the study of adsorption in HSE06+D4 (starting from r2SCAN's structures) gives K3VO4(101) surface (I-42m) a HSE06+D4 adsorption energy of hydrogen of 0.52 eV. the study of adsorption in HSE06+D4 (starting from r2SCAN's structures) predicts that C14 Laves phase KAu2(0001) surface (P63/mmc) has a HSE06+D4 adsorption energy of hydrogen of -0.41 eV. the study of adsorption in HSE06+D4 (starting from r2SCAN's structures) gives Ir3Si5(10-1) surface (P21/c) a HSE06+D4 adsorption energy of hydrogen of -0.78 eV. the study of adsorption in HSE06+D4 (starting from r2SCAN's structures) gives Pr3GaO6(110) surface (Cmc21) (remark: at this coverage) a HSE06+D4 adsorption energy of hydrogen of 0.601 eV. the study of adsorption in HSE06+D4 (starting from r2SCAN's structures) gives Hf6RuSb2(10-10) surface (P-62m) a HSE06+D4 adsorption energy of hydrogen of -1.55 eV. the study of adsorption in HSE06+D4 (starting from r2SCAN's structures) gives Ti4SiC2(130) surface (Cmcm) a HSE06+D4 adsorption energy of hydrogen of -1.49 eV. the study of adsorption in HSE06+D4 (starting from r2SCAN's structures) gives the (100) surface of Ti3AlC4 (Pm-3m) (remark: on one of two sides that nearly tie) a HSE06+D4 adsorption energy of hydrogen of -1.52 eV and a difference in adsorption energies ΔE_ads(H) − ΔE_ads(S) from D4-corrected HSE06 of 0.54 eV. the study of adsorption in HSE06+D4 (starting from r2SCAN's structures) gives Ag3AuCd(31-2) surface (Cm) (remark: on one of two sides that nearly tie) a HSE06+D4 adsorption energy of hydrogen of 0.02 eV, a HSE06+D4 adsorption energy of chlorine of -0.99 eV and a difference in adsorption energies ΔE_ads(H) − ΔE_ads(Cl) from D4-corrected HSE06 of 1.01 eV.